Simulation summary

At the r²SCAN+rVV10 level, the reaction SiH3CH3(g) → SiH2CH3* + H* (dissociative adsorption) at the two atoms of the upper terrace's last dimer (bare Si and bare Si) on clean 2×1-reconstructed Si(001) surface containing rebonded SB steps (4.73 nm² slab cell) (remark: the steps were kept buckled, though a level form with spins is lower in some methods) shows a zero-point correction to the transition-state energy (relative to the separated reactants) of 0.01 eV and a zero-point correction to the reaction energy (from the separated reactants to the product) of 0.05 eV. At the r²SCAN+rVV10 level, the reaction Si-H + H2 → Si-H + H2 of one molecule with one Si-H bond in non-crystalline SiCN hydrogenated to 39 at.% H (cell formula Si36N22C28H54) (attack at Si bearing 1 H and 3 N, leaving H attached to 1 Si, at one 1.46 Å bond selected for a low-energy product) (remark: the glass is a bond-switching model; other bonds change too) shows a zero-point correction to the transition-state energy (relative to the free gas and the empty glass) of 0.09 eV. At the r²SCAN+rVV10 level, the reaction Ti-O + NH3 → Ti-NH2 + H-O of one molecule with one Ti-O bond in a-TiO2 (breaking one 1.78 Å bond, chosen for its low saddle-point energy, between an attacked Ti with 5 O ligands and a leaving O linking 2 Ti at an angle of 131°) (remark: a learned potential made the glass; other bonds change too; the attacked bond doesn't fully break) shows a zero-point correction to the transition-state energy (relative to the free gas and the empty glass) of 0.00 eV and a zero-point correction to the reaction energy (from the free gas and the empty glass) of 0.10 eV. At the r²SCAN+rVV10 level, the reaction O-Zr(C5H5)(NMe2)2* + O3 → O-Zr(NMe2)2(C5H5O3)* (oxidant's insertion; following O-H* + ZrCp(NMe2)3 → O-Zr(C5H5)(NMe2)2* + HNMe2; the grafted Zr is bonded to one O of the surface) on α-cristobalite SiO2(101) with single silanols (one OH per surface Si) at 4.9 per nm² (1.63 nm² slab cell) shows a zero-point correction to the transition-state energy (relative to the separated reactants) of 0.03 eV and a zero-point correction to the reaction energy (from the separated reactants to the product) of 0.11 eV.